Computed values

HSE06 gives HfGaAl2 in Fmmm a calculated band gap of 0.00 eV.

r2SCAN+SOC gives Zn3RuPt2Zr3 in P-62m, hexagonal a calculated band gap of 0.00 eV.

HSE06+D3(BJ) gives zinc-blende beryllium selenide in F-43m, cubic a calculated band gap of 3.48 eV. Experimentally, it has a band gap of 4.2 eV.

GW (G0W0@HSE06) predicts that SnMg3SrN4 in Cm, monoclinic has a calculated band gap of 2.49 eV.

HISS predicts that LiNaNb2Se6 in Pmm2 has a calculated band gap of 0.00 eV.

HISS predicts that CaS2 in Cmcm has a calculated band gap of 2.13 eV.

HSE06 predicts that Ga2Se2Te in I41md, tetragonal (-1.5% biaxial strain in the (110) plane) has a calculated band gap of 2.57 eV.

HSE12+SOC predicts that GaCu2BaS4 in I-42m, tetragonal has a calculated band gap of 0.00 eV.